We ran DFT-r2SCAN on a Li substitutional on Ga complexed with a Mg substitutional on Ga in wurtzite GaN (-1 charge state, slightly distorted from Cs to C1 symmetry) and found that its mean Li–N distance (defect Li to 2 N neighbours) is 1.979 angstrom and its total spin magnetic moment is 2 μ_B. We ran r2SCAN ΔSCF on a C substitutional on O complexed with a W substitutional on In in bixbyite In₂O₃ (charge +1, on the In site with 6 O at 2.13 to 2.23 Å, atom: O with 1 W at 1.94 Å and 3 In at 2.26 to 2.39 Å, 1.9 Å from the defect) (remark: such values missed their lab check) and found that its O 1s binding energy shift with respect to the pristine bulk is 0.94 eV, its O 1s BE shift due to initial-state effects, relative to the perfect lattice is 1.06 eV and its screening contribution to the O 1s binding-energy shift with respect to the pristine crystal is -0.12 eV. We ran RPBE on rescaled r2SCAN geometries on cleavage fracture on (11-20) planes in Mg (P6₃/mmc) (stepped cleavage surface, 5.14 Å × 10.99 Å surface cell) (remark: not checked against measurements) and found that its work of cleavage into two relaxed surfaces with the energetically most favourable structure found at the r2SCAN level is 1.333 J m-2. When the reaction Ti(CH₃)Cl₃(a) + H(a) → TiCl₃(a) + CH₄(a) on Si-terminated (111) C54-TiSi₂ precovered to 17.6 H per nm² (supercell area of 1.36 nm²) is calculated with rev-vdW-DF2 (remark: the layer has a lower arrangement that the search missed; the barrier may be far too high, as the path may not begin at the reactant's lowest pose; the surface itself rearranges; the layer rearranges into a higher form than its reference, and a lower one may exist; the search may have missed a lower arrangement of the layer; may include a further rebuilding of the surface), the Ti–C distance in the transition state, breaking bond is 2.27 angstrom, the C···H distance in the TS geometry (bond making) is 1.57 angstrom, the ν‡ (magnitude of the imaginary frequency, fixed slab) is 988 cm⁻¹, the transition-state net Bader charge of the adsorbate is -0.75 e and the zero-point energy correction to the forward activation energy is -0.06 eV. We ran HISS on oxygen vacancy with 2 incorporated hydrogen atoms near the interface of monoclinic HfO₂(001) on amorphous SiO₂ (m-HfO₂ side of interface 1, defect-interface separation 5.9 Å) (remark: one site in one model; its depth differs with its charge; not checked against measurements) and found that its binding energy of 2 H relative to free atoms (positive = bound), in charge state +2 before and after is 6.30 eV, its binding energy of 2 H relative to free atoms (positive = bound), in charge state +1 before and after is 4.57 eV, its binding energy of 2 H relative to free atoms (positive = bound), in charge state 0 before and after is 5.57 eV, its binding energy of 2 H relative to free atoms (positive = bound), in charge state -1 before and after is 5.59 eV, its binding energy of 2 H relative to free atoms (positive = bound), in charge state -2 before and after is 6.13 eV and its binding energy (positive if bound) relative to 2 free H atoms (Fermi level at mid-gap of monoclinic HfO2) is 6.30 eV. We ran r2SCAN on r2SCAN+rVV10 geometries on a surface O atom (bonded to Ir, and to Mo of the adsorbate; 0.9 Å above the adsorbate-free surface's top heavy atom) beside reacted MoCl5 (split into Cl4Mo (on Ir and O) and Cl (on Ir)) on Ir(111) with one fcc-bound O atom per four top-layer Ir atoms (2×2 periodicity) (surface coverage 0.98 nm⁻²) (remark: other products may be lower) and found that its initial-state Bader charge of O (no core hole) is -0.77 e and its O Bader charge (core-hole state, incl. hole charge) is -0.60 e. When a C atom (in a molecule with no bond to the surface; bonded to 3 H and C; one of 2 alike) of intact adsorbed Ru(EtCp)2 on amorphous Si3N4 with 4.3 NH2 and 4.3 NH per nm² (coverage 0.86 per nm²) is calculated with HSE06 ΔSCF on r2SCAN+rVV10 geometries (remark: its lab check passed, but had no case like this; one small patch, and a learned potential made the glass; the surface is metastable, as it has a lower form), the binding energy E_b of the carbon 1s level with respect to the vacuum level of the surface without adsorbates (calibrated to one measured line) is 289.15 eV. When the reaction O-Co(iPr-amd)* + H2S → O-Co(SH)* + HiPr-amd (co-reactant's ligand exchange; following O-H* + Co(iPr-amd)2 → O-Co(iPr-amd)* + HiPr-amd; the grafted Co is bonded to one O and one OH of the surface; iPr-amd = N,N'-diisopropylacetamidinato) on α-cristobalite SiO2(101) with 4.9 single silanols per nm² (1.63 nm² cell) is calculated with r2SCAN+rVV10 (remark: the reference surface isn't in its lowest form; the reference surface relaxed to a lower form), the zero-point vibrational energy (ZPVE) correction to the barrier height, measured from the adsorbed state is -0.06 eV, the ZPE(TS) − ZPE(separated reactants) is 0.01 eV, the ZPE correction to the adsorption energy of the unreacted adsorbed state is 0.07 eV and the ZPE correction to the reaction energy, separated reactants → separated products is 0.15 eV.